Simulation summary

## Nb2AsP (Imm2), (010) surface, 3.4 Å film
DFT (PBE) results
remark: doubtful: the gap is so narrow that the bands may be crossed or inverted
theoretical min. direct gap: 0.097 eV

## In<sub>4</sub>AgNi<sub>5</sub>CoPd (Pmm2)
SevenNet-0 (machine-learned potential) results
enthalpy of formation: 0.00 eV/atom

## HfMoP (P-62m), (10-10) surface, 18.0 Å film
DFT (PBE) results
workfunction: 3.89 eV

## Sr2ZnN2 (I4/mmm), Al substituting for Zn, 1 in 5
DFT (PBEsol) results
total magnetic moment per cell: 0.926 Bohr magnetons
highest spin moment of any atom: 0.059 Bohr magnetons